Calculated properties

Compound, Symmetry, Functional, Shear modulus [GPa], Young's modulus [GPa]
silver chromium diselenide, "R3m, rhombohedral", r2SCAN meta-GGA, 26, 69
Sr₃GeBr₂, "C2/m, monoclinic", r2SCAN meta-GGA, 15, 36
LaNiAs₂, "I4̄m2, tetragonal", r2SCAN meta-GGA, 60, 149
Ta2MoIr, Fm-3m, r2SCAN meta-GGA, 122, 318
β-GaO(OH), Pmn21, r2SCAN+rVV10, 106, 260
BaMnGaF₇, "C2/c, monoclinic", r2SCAN+U, 28, 74
BiIn₃Te₂, "I4/mmm, tetragonal", r2SCAN+rVV10, 24, 62
MgTi₃O₆, "R3̄, rhombohedral", r2SCAN+U, 90, 225